A Si atom (in C2H8NSi; bonded to 2 H and N, and to O of the surface) of the adsorbed product of the step O-SiH(NMe2)2* → O-SiH2(NMe2)* + MeN=CH2 (earlier: SiH(NMe2)3 binds at O-H and loses NMe2 as HNMe2) on OH-terminated α-cristobalite SiO2(101) bearing 4.9 single Si–OH groups per square nanometer (0.61 nm⁻² coverage) was studied in HSE06 ΔSCF on r²SCAN+rVV10 geometries (remark: not checked against measurements; the product may have lower forms), where its core-level Si 2p3/2 binding-energy shift (relative to Si bonded to H and 3 N in gaseous SiH(NMe2)3) equals 1.39 eV.